Relaxed structures from a DFT study of Sc on Y's site in Y2O3 (Ia-3)

They can include metastable forms and reference structures, such as a clean host or a free molecule. Learned potentials proposed many of the starting structures, and made any amorphous part.

A periodic cell (O96ScY63, charge +1, net moment 1 μB), relaxed in HSE06:
160
Lattice="0 -10.5872 -10.5872 10.5872 0 10.5872 -10.5872 -10.5872 0" pbc="T T T"
O -1.519 -11.86 -9.437
O -4.132 -14.282 -9.319
O -6.564 -17.058 -8.981
Y -7.935 -18.535 -7.953
Y -4.952 -15.889 -7.939
Y -2.66 -13.249 -7.936
Y -0.444 -10.552 -7.89
O 1.263 -9.485 -6.954
O -6.566 -14.728 -6.897
O -4.028 -11.752 -6.909
O -6.461 -19.608 -6.57
O -4.137 -17.489 -6.566
O -1.189 -12.199 -6.558
O -8.981 -17.177 -6.454
O -3.689 -14.611 -6.461
O -1.623 -9.314 -6.444
Y -5.302 -13.236 -5.644
Y -0.009 -7.933 -5.638
Y -2.647 -16.226 -5.293
Y -7.942 -15.541 -5.296
Y -2.667 -10.948 -5.276
Y 2.641 -10.269 -5.305
Y -5.297 -18.539 -4.955
Y 0.016 -13.22 -4.959
O -3.693 -19.906 -4.132
O -6.897 -17.156 -4.138
O -1.595 -14.605 -4.146
O 1.609 -11.857 -4.125
O -3.693 -9.321 -4.133
O 1.163 -8.99 -4.051
O -1.162 -17.482 -4.025
O -6.462 -14.275 -4.023
O -4.139 -12.198 -4.024
O -1.154 -6.905 -4.034
O -4.028 -17.044 -3.692
O -9.317 -14.719 -3.682
O 1.273 -14.722 -3.711
O -1.266 -11.745 -3.691
O 4.017 -9.443 -3.698
Y -5.638 -15.885 -2.652
Y -0.343 -15.879 -2.654
Y -7.936 -13.245 -2.65
Y 2.646 -7.94 -2.651
Y -0.345 -5.309 -2.662
Y -2.647 -18.523 -2.65
Y -2.641 -13.238 -2.645
Y 2.647 -13.234 -2.642
Y -4.94 -10.586 -2.647
Y 0.348 -10.584 -2.644
Y 5.636 -10.585 -2.645
Y -2.647 -7.947 -2.647
O -1.268 -20.012 -1.599
O 1.271 -17.04 -1.604
O -4.025 -14.725 -1.603
O -6.555 -11.744 -1.595
O 4.026 -11.749 -1.602
O -1.264 -9.421 -1.602
O 1.276 -6.436 -1.599
O -1.155 -14.276 -1.272
O 1.161 -12.19 -1.268
O -4.13 -8.985 -1.27
O 6.453 -8.984 -1.266
O 4.123 -6.888 -1.263
O -1.151 -3.698 -1.27
O -1.601 -17.15 -1.16
O -6.896 -14.607 -1.166
O 3.69 -14.614 -1.164
O -9.418 -12.182 -1.189
O -3.692 -11.861 -1.153
O 1.604 -9.308 -1.161
O -1.603 -6.563 -1.168
O 6.909 -11.863 -1.149
Y 0.001 -18.524 -0.346
Y -5.29 -13.251 -0.334
Y 5.29 -13.235 -0.345
Y 0.004 -7.926 -0.34
Y 2.649 -16.231 -0.002
Y -2.638 -15.533 -0.004
Y -7.88 -10.942 -0.036
Y 2.645 -10.932 0.002
Y -2.641 -10.243 0.003
Y 7.938 -10.233 -0.009
Y 2.661 -5.61 0.006
Y -2.666 -4.97 -0.004
Y 0.003 -13.233 0.349
Y -5.287 -7.95 0.346
Y 5.284 -7.94 0.344
Y -0.049 -2.713 0.303
O 1.607 -14.615 1.16
O -1.602 -11.856 1.166
O -6.892 -9.347 1.15
O 3.679 -9.308 1.162
O -3.692 -6.571 1.156
O 6.889 -6.558 1.155
O 1.669 -3.879 1.222
O 1.163 -17.494 1.27
O -4.121 -14.272 1.269
O -6.517 -12.274 1.307
O 4.133 -12.191 1.271
O -1.149 -8.975 1.273
O 9.409 -8.973 1.276
O 1.157 -6.825 1.272
O -1.267 -14.723 1.609
O 1.27 -11.745 1.609
O -4.027 -9.442 1.607
O 6.561 -9.432 1.604
O 4.021 -6.442 1.602
O -1.263 -4.144 1.589
O 1.386 -1.122 1.823
Y 0.347 -15.884 2.644
Y -2.639 -13.232 2.65
Y 2.643 -13.235 2.647
Y -5.66 -10.623 2.636
Y 4.937 -10.584 2.648
Y -2.643 -7.941 2.649
Y 2.643 -7.927 2.649
Y 7.917 -7.92 2.641
Y 5.64 -5.284 2.63
Y -0.344 -10.583 2.65
Y 0.373 -5.248 2.671
Sc 2.746 -2.719 2.715
O 3.999 -4.082 3.615
O -4.038 -11.746 3.695
O 1.269 -9.411 3.689
O 9.311 -6.453 3.689
O -1.259 -6.428 3.686
O 1.156 -14.286 4.029
O -1.16 -12.187 4.031
O 4.125 -8.975 4.025
O 6.438 -6.887 4.019
O 1.254 -3.6 3.989
O 3.682 -11.857 4.14
O -1.604 -9.309 4.139
O 1.605 -6.532 4.137
O 6.879 -4.022 4.137
O 3.622 -1.334 4.072
Y 0 -7.927 4.946
Y 5.291 -2.639 4.935
Y -2.646 -10.928 5.296
Y 2.642 -10.237 5.297
Y 7.931 -5.637 5.291
Y 2.657 -4.923 5.288
Y -0.001 -13.232 5.645
Y 5.289 -7.94 5.64
O 3.688 -6.557 6.446
O 1.602 -11.856 6.481
O 8.981 -4.026 6.453
O 4.14 -3.688 6.547
O 1.15 -8.982 6.569
O 6.446 -1.604 6.562
O -1.271 -11.747 6.91
O 4.021 -9.431 6.902
O 6.566 -6.455 6.897
Y 2.647 -7.935 7.937
Y 4.947 -5.297 7.937
Y 7.924 -2.647 7.926
Y 0.347 -10.58 7.952
O 6.566 -4.14 8.981
O 4.139 -6.902 9.316
O 1.618 -9.326 9.437

A periodic cell (O96ScY63, charge +1, net moment 1 μB), relaxed in HSE06:
160
Lattice="0 -10.5872 -10.5872 10.5872 0 10.5872 -10.5872 -10.5872 0" pbc="T T T"
O -1.586 -11.851 -9.431
O -4.138 -14.286 -9.318
O -6.565 -17.065 -8.978
Y -7.94 -18.543 -7.949
Y -4.955 -15.891 -7.939
Y -2.673 -13.244 -7.935
Y -0.389 -10.603 -7.898
O -6.567 -14.725 -6.898
O -4.032 -11.747 -6.903
O 1.268 -9.481 -6.94
O -6.455 -19.604 -6.564
O -4.133 -17.488 -6.563
O -1.181 -12.213 -6.559
O -8.979 -17.175 -6.452
O -3.695 -14.61 -6.455
O -1.599 -9.347 -6.466
Y -5.304 -13.232 -5.642
Y -0.001 -7.947 -5.648
Y -2.651 -16.22 -5.286
Y -7.944 -15.54 -5.297
Y -2.661 -10.95 -5.28
Y 2.641 -10.256 -5.295
Y -5.294 -18.535 -4.952
Y 0.018 -13.222 -4.947
O -3.691 -19.903 -4.131
O -6.895 -17.152 -4.135
O -1.594 -14.606 -4.14
O 1.611 -11.854 -4.121
O -3.688 -9.324 -4.134
O -1.164 -17.48 -4.023
O -6.459 -14.273 -4.024
O -4.138 -12.199 -4.018
O 1.165 -8.987 -4.041
O -1.154 -6.91 -4.035
O -4.027 -17.04 -3.688
O -9.317 -14.718 -3.686
O 1.276 -14.723 -3.701
O -1.264 -11.743 -3.686
O 4.018 -9.434 -3.692
Y -5.633 -15.874 -2.66
Y -7.944 -13.235 -2.657
Y 2.643 -7.939 -2.656
Y -0.349 -5.301 -2.665
Y -2.646 -18.523 -2.646
Y -0.339 -15.883 -2.647
Y -2.64 -13.236 -2.64
Y 2.65 -13.233 -2.638
Y -4.945 -10.59 -2.64
Y 0.348 -10.582 -2.638
Y 5.638 -10.584 -2.644
Y -2.645 -7.947 -2.648
O -1.272 -20.016 -1.601
O 1.274 -17.051 -1.603
O -4.024 -14.723 -1.599
O -6.564 -11.747 -1.571
O 4.025 -11.746 -1.601
O -1.26 -9.415 -1.595
O 1.282 -6.431 -1.603
O -1.152 -14.278 -1.268
O 1.162 -12.186 -1.265
O -4.13 -8.988 -1.269
O 6.445 -8.976 -1.267
O 4.119 -6.877 -1.259
O -1.175 -3.702 -1.285
O -1.598 -17.154 -1.155
O -6.897 -14.602 -1.165
O 3.688 -14.615 -1.16
O -9.44 -12.194 -1.244
O 6.905 -11.86 -1.157
O 1.605 -9.298 -1.153
O -1.601 -6.563 -1.169
O -3.69 -11.86 -1.146
Y 0.006 -18.536 -0.342
Y -5.287 -13.248 -0.324
Y 5.29 -13.234 -0.346
Y 0.004 -7.913 -0.338
Y 2.649 -16.234 0.001
Y -2.634 -15.536 0
Y -7.918 -10.997 0.004
Y 2.645 -10.927 0.004
Y -2.637 -10.239 0.003
Y 7.932 -10.232 -0.007
Y 2.69 -5.622 -0.03
Y -2.665 -4.967 -0.008
Y -5.296 -7.959 0.349
Y -0.094 -2.648 0.301
Y 0.005 -13.232 0.351
Y 5.292 -7.939 0.351
O 1.609 -14.615 1.16
O -1.6 -11.851 1.166
O -6.905 -9.366 1.157
O 3.674 -9.297 1.165
O -3.695 -6.574 1.155
O 6.899 -6.563 1.16
O 1.671 -3.819 1.215
O 1.163 -17.495 1.272
O -4.115 -14.277 1.272
O -6.494 -12.277 1.337
O 4.135 -12.184 1.271
O -1.141 -8.963 1.276
O 9.435 -9.004 1.28
O 1.156 -6.756 1.269
O -1.264 -14.721 1.612
O 1.272 -11.743 1.611
O -4.022 -9.44 1.611
O 6.557 -9.426 1.603
O 4.024 -6.431 1.594
O -1.261 -4.13 1.586
O 1.334 -1.397 1.706
Y 0.35 -15.886 2.645
Y 2.645 -13.234 2.647
Y -5.648 -10.613 2.641
Y 4.934 -10.578 2.649
Y -2.644 -7.936 2.649
Y 7.935 -7.94 2.641
Y 5.648 -5.285 2.635
Y -2.635 -13.231 2.65
Y -0.342 -10.579 2.65
Y 2.642 -7.91 2.65
Y 0.346 -5.233 2.702
Sc 2.765 -2.658 2.769
O 4.006 -4.08 3.627
O -4.033 -11.749 3.698
O 1.269 -9.398 3.681
O 9.317 -6.467 3.685
O -1.259 -6.417 3.69
O 1.157 -14.285 4.026
O -1.157 -12.182 4.028
O 4.119 -8.962 4.02
O 6.448 -6.899 4.018
O 1.258 -3.604 4.005
O 3.682 -11.85 4.137
O -1.603 -9.303 4.14
O 1.598 -6.527 4.139
O 6.887 -4.026 4.138
O 3.632 -1.324 4.096
Y 5.305 -2.646 4.944
Y 0.001 -7.926 4.953
Y -2.645 -10.924 5.297
Y 2.641 -10.231 5.291
Y 7.938 -5.648 5.289
Y 2.662 -4.925 5.296
Y -0.002 -13.232 5.639
Y 5.291 -7.942 5.642
O 8.981 -4.028 6.443
O 1.604 -11.853 6.461
O 3.687 -6.565 6.452
O 1.155 -8.979 6.569
O 4.144 -3.69 6.553
O 6.445 -1.6 6.56
O -1.274 -11.749 6.903
O 4.024 -9.439 6.899
O 6.566 -6.457 6.897
Y 0.345 -10.584 7.944
Y 4.945 -5.302 7.942
Y 7.923 -2.652 7.922
Y 2.651 -7.951 7.95
O 6.559 -4.139 8.982
O 4.139 -6.907 9.322
O 1.614 -9.347 9.452

A periodic cell (O96ScY63), relaxed in HSE06:
160
Lattice="0 -10.5872 -10.5872 10.5872 0 10.5872 -10.5872 -10.5872 0" pbc="T T T"
O -1.58 -11.86 -9.427
O -4.127 -14.276 -9.319
O -6.562 -17.048 -8.982
Y -7.941 -18.53 -7.939
Y -4.945 -15.883 -7.943
Y -2.645 -13.233 -7.94
Y -0.334 -10.601 -7.928
O -6.563 -14.724 -6.901
O -4.026 -11.748 -6.9
O 1.266 -9.419 -6.899
O -6.454 -19.595 -6.566
O -4.137 -17.487 -6.565
O -1.169 -12.193 -6.559
O -8.981 -17.15 -6.454
O -3.689 -14.611 -6.456
O -1.605 -9.32 -6.45
Y -5.294 -13.235 -5.642
Y -0.003 -7.938 -5.639
Y -2.646 -16.227 -5.296
Y -7.941 -15.533 -5.293
Y -2.651 -10.934 -5.29
Y 2.634 -10.254 -5.307
Y -5.296 -18.536 -4.951
Y 0.013 -13.222 -4.96
O -3.691 -19.906 -4.134
O -6.9 -17.154 -4.138
O -1.599 -14.607 -4.143
O 1.605 -11.854 -4.124
O -3.693 -9.318 -4.131
O -1.16 -17.484 -4.025
O -6.455 -14.274 -4.025
O -4.139 -12.193 -4.021
O 1.156 -8.983 -4.026
O -1.163 -6.895 -4.024
O -4.025 -17.043 -3.692
O -9.318 -14.718 -3.688
O 1.272 -14.721 -3.713
O -1.268 -11.744 -3.689
O 4.019 -9.438 -3.695
Y -0.343 -15.879 -2.655
Y -2.647 -18.528 -2.647
Y -5.641 -15.884 -2.65
Y -7.94 -13.234 -2.645
Y -2.647 -13.234 -2.646
Y 2.645 -13.235 -2.649
Y -4.952 -10.59 -2.638
Y 0.346 -10.585 -2.643
Y 5.639 -10.59 -2.648
Y -2.648 -7.94 -2.646
Y 2.646 -7.941 -2.646
Y -0.346 -5.291 -2.645
O -1.269 -20.016 -1.603
O 1.272 -17.038 -1.606
O -4.027 -14.724 -1.604
O 4.023 -11.75 -1.605
O -6.567 -11.747 -1.58
O -1.27 -9.425 -1.601
O 1.274 -6.444 -1.598
O -1.156 -14.276 -1.272
O 1.16 -12.195 -1.268
O -4.135 -8.985 -1.268
O 6.455 -8.986 -1.269
O 4.136 -6.898 -1.267
O -1.148 -3.687 -1.26
O -1.602 -17.15 -1.162
O -6.9 -14.615 -1.169
O 3.688 -14.613 -1.167
O -9.429 -12.198 -1.248
O 6.899 -11.86 -1.157
O 1.605 -9.315 -1.155
O -1.603 -6.562 -1.158
O -3.696 -11.862 -1.15
Y 0.002 -18.53 -0.345
Y -5.308 -13.247 -0.333
Y 5.295 -13.237 -0.349
Y 0.002 -7.933 -0.342
Y 2.649 -16.23 -0.001
Y -2.644 -15.535 -0.003
Y -7.953 -10.97 0.033
Y 2.647 -10.936 0
Y -2.649 -10.242 0.003
Y 7.948 -10.245 0.003
Y 2.658 -5.627 0.014
Y -2.638 -4.944 0.001
Y 0 -13.234 0.349
Y -5.294 -7.95 0.35
Y 5.296 -7.944 0.347
Y 0.032 -2.659 0.383
O 1.607 -14.612 1.158
O -1.606 -11.857 1.163
O -6.904 -9.339 1.159
O 3.686 -9.319 1.161
O -3.688 -6.566 1.156
O 6.897 -6.561 1.157
O 1.688 -3.984 1.225
O 1.162 -17.486 1.27
O -4.125 -14.276 1.266
O -6.52 -12.277 1.31
O 4.136 -12.195 1.27
O -1.158 -8.981 1.273
O 9.437 -8.989 1.275
O 1.159 -6.874 1.273
O -1.269 -14.721 1.607
O 1.269 -11.745 1.608
O -4.034 -9.44 1.607
O 6.566 -9.432 1.606
O 4.027 -6.463 1.606
O -1.249 -4.135 1.611
O 1.309 -1.225 1.689
Y 0.348 -15.881 2.647
Y -2.65 -13.235 2.647
Y 2.646 -13.234 2.647
Y -5.677 -10.62 2.634
Y -0.35 -10.586 2.65
Y 4.945 -10.588 2.647
Y -2.647 -7.941 2.647
Y 2.646 -7.938 2.646
Y 7.94 -7.941 2.647
Y 5.626 -5.28 2.635
Sc 2.647 -2.647 2.647
Y 0.382 -5.262 2.66
O 3.984 -4.069 3.605
O -4.046 -11.746 3.684
O 1.267 -9.421 3.689
O -1.261 -6.441 3.688
O 9.314 -6.449 3.689
O 1.157 -14.274 4.025
O -1.167 -12.192 4.026
O 4.13 -8.982 4.024
O 6.443 -6.892 4.02
O 1.225 -3.605 3.985
O 3.686 -11.857 4.136
O -1.607 -9.315 4.138
O 1.61 -6.542 4.136
O 6.873 -4.021 4.134
O 3.604 -1.31 4.068
Y 0 -7.932 4.945
Y 5.261 -2.635 4.911
Y -2.657 -10.937 5.294
Y 2.644 -10.238 5.296
Y 7.932 -5.636 5.292
Y 2.659 -4.911 5.262
Y -0.002 -13.231 5.643
Y 5.29 -7.939 5.64
O 3.686 -6.554 6.442
O 1.604 -11.855 6.461
O 8.981 -4.022 6.451
O 4.135 -3.684 6.542
O 1.155 -8.981 6.567
O 6.441 -1.607 6.554
O -1.273 -11.743 6.9
O 4.021 -9.43 6.9
O 6.562 -6.453 6.897
Y 2.646 -7.941 7.941
Y 4.944 -5.294 7.932
Y 7.94 -2.647 7.941
Y 0.349 -10.588 7.95
O 6.566 -4.138 8.981
O 4.137 -6.9 9.315
O 1.606 -9.327 9.44

A periodic cell (O96ScY63, charge -1, net moment 1 μB), relaxed in HSE06:
160
Lattice="0 -10.5872 -10.5872 10.5872 0 10.5872 -10.5872 -10.5872 0" pbc="T T T"
O -1.592 -11.86 -9.43
O -4.131 -14.265 -9.318
O -6.565 -17.045 -8.978
Y -7.926 -18.547 -7.934
Y -4.944 -15.877 -7.94
Y -2.647 -13.232 -7.941
Y -0.339 -10.601 -7.93
O -6.566 -14.724 -6.9
O -4.026 -11.745 -6.911
O 1.264 -9.421 -6.901
O -6.448 -19.592 -6.572
O -4.135 -17.465 -6.556
O -1.17 -12.194 -6.566
O -8.983 -17.149 -6.455
O -3.689 -14.605 -6.455
O -1.604 -9.318 -6.45
Y -5.296 -13.233 -5.647
Y -0.001 -7.937 -5.638
Y -2.646 -16.224 -5.29
Y -7.943 -15.534 -5.29
Y -2.649 -10.935 -5.296
Y 2.655 -10.259 -5.328
Y -5.3 -18.537 -4.959
Y 0.021 -13.222 -4.966
O -1.578 -14.616 -4.162
O -3.693 -19.901 -4.127
O -6.899 -17.15 -4.134
O -4.136 -12.195 -4.054
O 1.615 -11.854 -4.129
O -3.689 -9.317 -4.133
O -1.159 -17.49 -4.02
O -6.453 -14.271 -4.025
O 1.159 -8.984 -4.029
O -1.165 -6.895 -4.023
O -4.023 -17.038 -3.682
O -9.318 -14.717 -3.688
O 1.278 -14.721 -3.707
O -1.258 -11.746 -3.712
O 4.021 -9.438 -3.695
Y -0.337 -15.881 -2.656
Y -2.641 -13.244 -2.67
Y 2.645 -13.231 -2.65
Y -2.65 -18.526 -2.647
Y -5.637 -15.864 -2.629
Y -7.924 -13.239 -2.628
Y -4.94 -10.594 -2.647
Y 0.336 -10.582 -2.643
Y 5.639 -10.588 -2.647
Y -2.645 -7.956 -2.629
Y 2.645 -7.94 -2.648
Y -0.346 -5.294 -2.645
O -1.27 -20.021 -1.604
O 1.274 -17.042 -1.606
O -4.013 -14.712 -1.604
O -6.556 -11.734 -1.577
O 4.025 -11.749 -1.604
O -1.278 -9.433 -1.599
O 1.27 -6.448 -1.598
O -1.145 -14.285 -1.284
O -9.432 -12.201 -1.25
O 1.166 -12.193 -1.273
O -3.636 -11.853 -1.27
O -4.15 -8.986 -1.256
O 6.454 -8.987 -1.266
O 4.137 -6.898 -1.266
O -1.148 -3.688 -1.262
O -1.596 -17.158 -1.163
O -6.898 -14.607 -1.16
O 3.686 -14.611 -1.161
O 6.9 -11.859 -1.151
O 1.604 -9.317 -1.155
O -1.607 -6.562 -1.156
Y 0.003 -18.533 -0.346
Y -5.236 -13.161 -0.278
Y 5.294 -13.235 -0.35
Y -0.018 -7.953 -0.338
Y 2.646 -16.233 0.003
Y -2.644 -15.545 -0.003
Y -7.961 -10.981 0.035
Y 2.646 -10.936 -0.001
Y 7.946 -10.244 0.003
Y 2.659 -5.618 0.011
Y -2.64 -4.939 0
Y -2.74 -10.297 0.073
Y 0.003 -13.238 0.344
Y 5.294 -7.944 0.347
Y -5.293 -7.941 0.363
Y 0.026 -2.662 0.385
O -1.533 -11.848 1.148
O -6.904 -9.352 1.148
O 1.611 -14.615 1.162
O 3.686 -9.322 1.159
O 6.903 -6.587 1.154
O -3.687 -6.532 1.159
O 1.661 -3.996 1.223
O 1.159 -17.487 1.27
O -4.139 -14.357 1.256
O -6.631 -12.344 1.306
O 4.139 -12.196 1.269
O -1.17 -8.983 1.284
O 9.435 -8.99 1.273
O 1.154 -6.884 1.274
O -1.278 -14.709 1.593
O 1.29 -11.742 1.613
O 6.564 -9.437 1.607
O 4.022 -6.47 1.604
O -1.256 -4.136 1.612
O -4.041 -9.319 1.667
O 1.274 -1.225 1.689
Y -5.617 -10.689 2.549
Y 0.336 -15.874 2.644
Y -2.728 -13.16 2.572
Y 2.646 -13.235 2.646
Y -0.343 -10.585 2.65
Y 4.943 -10.587 2.645
Y 2.643 -7.939 2.642
Y 7.939 -7.942 2.648
Y 5.621 -5.287 2.64
Sc 2.636 -2.648 2.645
Y -2.638 -7.917 2.651
Y 0.38 -5.265 2.66
O 3.976 -4.082 3.616
O 1.273 -9.42 3.694
O -1.251 -6.424 3.707
O 9.312 -6.45 3.688
O -4.056 -11.728 3.765
O 1.157 -14.273 4.023
O -1.18 -12.179 4.017
O 4.135 -8.981 4.022
O 6.448 -6.899 4.024
O 1.211 -3.623 3.992
O 3.685 -11.855 4.134
O -1.599 -9.303 4.148
O 1.616 -6.547 4.135
O 6.859 -4.013 4.125
O 3.605 -1.322 4.055
Y 0.003 -7.93 4.949
Y 5.26 -2.635 4.922
Y -2.653 -10.931 5.3
Y 2.645 -10.238 5.297
Y 7.928 -5.625 5.285
Y 2.658 -4.914 5.262
Y -0.01 -13.228 5.632
Y 5.294 -7.938 5.643
O 3.686 -6.557 6.445
O 1.605 -11.856 6.458
O 8.98 -4.02 6.452
O 1.158 -8.981 6.569
O 4.134 -3.688 6.551
O 6.439 -1.612 6.58
O -1.269 -11.748 6.906
O 4.022 -9.427 6.893
O 6.561 -6.45 6.898
Y 0.352 -10.592 7.948
Y 2.652 -7.946 7.946
Y 4.943 -5.295 7.934
Y 7.94 -2.646 7.942
O 6.563 -4.136 8.982
O 4.133 -6.893 9.317
O 1.601 -9.329 9.437

A periodic cell (O96ScY63, charge +1, net moment 1 μB), relaxed in DD-r2SCAN (26.7% exact exchange):
160
Lattice="0 -10.5661 -10.5661 10.5661 0 10.5661 -10.5661 -10.5661 0" pbc="T T T"
O -1.503 -11.834 -9.418
O -4.121 -14.251 -9.301
O -6.551 -17.023 -8.962
Y -7.923 -18.498 -7.933
Y -4.944 -15.856 -7.923
Y -2.65 -13.22 -7.922
Y -0.445 -10.519 -7.867
O -6.551 -14.697 -6.884
O -4.017 -11.728 -6.897
O 1.255 -9.455 -6.933
O -6.448 -19.569 -6.557
O -4.13 -17.453 -6.553
O -1.183 -12.17 -6.546
O -8.962 -17.136 -6.44
O -3.678 -14.58 -6.45
O -1.625 -9.29 -6.428
Y -5.289 -13.21 -5.631
Y -0.005 -7.916 -5.625
Y -2.642 -16.191 -5.283
Y -7.926 -15.51 -5.285
Y -2.662 -10.923 -5.265
Y 2.632 -10.248 -5.296
Y 0.018 -13.192 -4.952
Y -5.287 -18.502 -4.946
O -3.685 -19.865 -4.122
O -6.884 -17.121 -4.13
O -1.591 -14.575 -4.139
O 1.606 -11.832 -4.116
O -3.686 -9.301 -4.125
O -1.16 -17.446 -4.017
O -6.447 -14.245 -4.016
O -4.129 -12.173 -4.016
O 1.16 -8.97 -4.038
O -1.154 -6.889 -4.024
O -4.019 -17.01 -3.685
O -9.299 -14.689 -3.675
O 1.271 -14.692 -3.704
O -1.263 -11.721 -3.684
O 4.009 -9.423 -3.69
Y -0.342 -5.299 -2.657
Y -2.642 -18.485 -2.644
Y -5.625 -15.854 -2.646
Y -0.34 -15.846 -2.649
Y -7.92 -13.219 -2.646
Y -2.636 -13.211 -2.64
Y 2.642 -13.207 -2.636
Y -4.93 -10.564 -2.643
Y 0.345 -10.562 -2.638
Y 5.624 -10.563 -2.639
Y -2.641 -7.929 -2.641
Y 2.641 -7.924 -2.644
O -1.264 -19.971 -1.595
O 1.268 -17.004 -1.601
O -4.016 -14.695 -1.6
O -6.539 -11.722 -1.596
O 4.018 -11.725 -1.599
O -1.262 -9.402 -1.598
O 1.273 -6.422 -1.594
O -1.152 -14.246 -1.269
O 1.159 -12.166 -1.265
O -4.123 -8.967 -1.266
O 6.442 -8.966 -1.263
O 4.116 -6.874 -1.26
O -1.15 -3.69 -1.269
O -1.598 -17.115 -1.158
O -6.883 -14.577 -1.165
O 3.683 -14.585 -1.161
O -9.395 -12.156 -1.184
O -3.684 -11.837 -1.15
O 1.602 -9.289 -1.156
O -1.6 -6.549 -1.165
O 6.896 -11.839 -1.146
Y 0.001 -18.485 -0.343
Y -5.279 -13.225 -0.332
Y 5.279 -13.208 -0.342
Y 0.005 -7.91 -0.336
Y 2.644 -16.195 0
Y -2.632 -15.503 -0.004
Y -7.858 -10.914 -0.047
Y 2.64 -10.908 0.002
Y -2.636 -10.223 0.003
Y 7.926 -10.216 -0.008
Y 2.654 -5.596 0.009
Y -2.66 -4.962 -0.005
Y 0.003 -13.206 0.347
Y -5.278 -7.933 0.345
Y 5.275 -7.924 0.341
Y -0.045 -2.715 0.296
O -6.883 -9.329 1.149
O 1.604 -14.585 1.158
O -1.6 -11.831 1.164
O 3.673 -9.29 1.161
O -3.686 -6.557 1.154
O 6.876 -6.543 1.152
O 1.669 -3.875 1.221
O 1.16 -17.457 1.269
O -4.114 -14.241 1.267
O -6.513 -12.253 1.302
O 4.126 -12.167 1.269
O -1.149 -8.956 1.271
O 9.391 -8.951 1.275
O 1.155 -6.815 1.27
O -1.265 -14.692 1.606
O 1.268 -11.721 1.607
O -4.022 -9.423 1.605
O 6.551 -9.413 1.602
O 4.013 -6.429 1.6
O -1.259 -4.136 1.584
O 1.388 -1.111 1.824
Y 0.345 -15.85 2.64
Y -2.634 -13.205 2.646
Y 2.639 -13.207 2.642
Y -5.649 -10.602 2.63
Y -0.342 -10.561 2.645
Y 4.931 -10.562 2.643
Y -2.639 -7.925 2.644
Y 2.638 -7.911 2.644
Y 7.9 -7.901 2.637
Y 5.628 -5.273 2.625
Y 0.372 -5.238 2.664
Sc 2.746 -2.726 2.705
O 3.992 -4.076 3.608
O -4.032 -11.722 3.687
O 1.266 -9.392 3.682
O -1.256 -6.415 3.677
O 9.293 -6.438 3.682
O 1.155 -14.253 4.021
O -1.159 -12.162 4.024
O 4.117 -8.957 4.018
O 6.425 -6.872 4.012
O 1.254 -3.59 3.978
O 3.676 -11.832 4.133
O -1.602 -9.29 4.132
O 1.602 -6.518 4.129
O 6.864 -4.012 4.13
O 3.607 -1.332 4.057
Y 0 -7.911 4.938
Y 5.278 -2.632 4.927
Y -2.642 -10.903 5.286
Y 2.637 -10.218 5.287
Y 7.915 -5.623 5.282
Y 2.652 -4.915 5.278
Y -0.001 -13.205 5.631
Y 5.278 -7.923 5.628
O 3.68 -6.543 6.433
O 8.963 -4.016 6.44
O 1.599 -11.831 6.469
O 4.132 -3.679 6.534
O 6.431 -1.601 6.548
O 1.147 -8.964 6.556
O -1.269 -11.723 6.898
O 4.013 -9.411 6.89
O 6.552 -6.441 6.884
Y 0.344 -10.559 7.936
Y 2.641 -7.917 7.92
Y 4.938 -5.286 7.922
Y 7.908 -2.642 7.91
O 6.552 -4.131 8.963
O 4.13 -6.889 9.298
O 1.616 -9.306 9.417
